DFT (LDA) predicts that Cl substituting for O in Ba2MgB2O6 [R-3m] (1 in 24) (remark: doubtful: it includes the strain energy of another functional's geometry) has a substitution energy of 5.63 eV.

r2SCAN+rVV10 gives the (100) surface of tetragonal SnCd4Se5 [#139] (6.0 Å slab) (remark: doubtful) a density of states within about 0.2 eV of the Fermi level of 0.267 states/eV per atom.

DFT-PBEsol gives a substitutional Ti impurity at the La site in orthorhombic perovskite GaLaO3 (sublattice concentration 1/8) a net spin moment of the cell of 1 μB and a largest spin moment on one atom of 0.790 μB.

r2SCAN+SOC gives the (11-20) surface of Y2ScN3 [P-3m1] (8.4 Å film) a theoretical smallest direct gap of 0.443 eV.

DFT-HSE06 predicts that a substitutional Ni impurity at the Pt site in orthorhombic PtY2 [#62] (sublattice concentration 1/8) has a density of states within about 0.4 eV of the Fermi level of 0.760 states/eV per atom.

DFT-PBEsol predicts that AgAuSn2Sb2 [Pca21] has a density of 8.745 g/cm³, a mean distance to the nearest neighbour of 2.719 Å, a lattice constant a of 6.753 Å, a lattice constant b of 6.722 Å, a lattice constant c of 13.15 Å and a mean distance from Au to its 6 nearest neighbours of 2.744 Å.

DFT-r2SCAN predicts that a substitutional Co impurity at the Ni site in orthorhombic ZnNiRuHf [#47] (sublattice concentration 1/8) has a lattice constant a of 3.349 Å, a lattice constant b of 4.097 Å, a lattice constant c of 4.153 Å, a mean distance from the doped site to its 12 nearest neighbours of 2.735 Å and a change in volume per atom of -0.175 %.

HSEsol predicts that tetragonal In2Ni4Sr [#140] has a density of states within about 0.4 eV of the Fermi level of 0.540 states/eV per atom.

r2SCAN+rVV10 gives a 2D slab of orthorhombic WTaSe4 [#51] (1-layer-thick film) a density of states within about 0.2 eV of the Fermi level of 0.454 states/eV per atom.

DFT-r2SCAN predicts that the (100) surface of monoclinic B5As3Sb2 [#5] (11.7 Å slab) has a surface energy of 1.68 J/m2.

WC gives trigonal SrAs2S6 [#162] a theoretical band gap of 0.00 eV.

DFT-HSE06 gives orthorhombic SnNiCoSb [#51] a formation energy of -0.09 eV/atom.

DFT-PBEsol predicts that rhombohedral Zn2STe [#160] has a volume of 23.3 Å³/atom.

HISS gives the (110) surface of HfTiMoNi [F-43m] (8.8 Å film) a density of states within about 0.2 eV of the Fermi level of 0.493 states/eV per atom.

DFT-PBEsol predicts that a substitutional Bi impurity at the Pd site in atokite (SnPd3) (sublattice concentration 1/24) (remark: doubtful) has a substitution energy of 1.88 eV.

DFT-PBEsol gives monoclinic CuScBaSe3 [#11] a lowest optical phonon at the zone centre (negative if imaginary) of 49.05 cm⁻¹.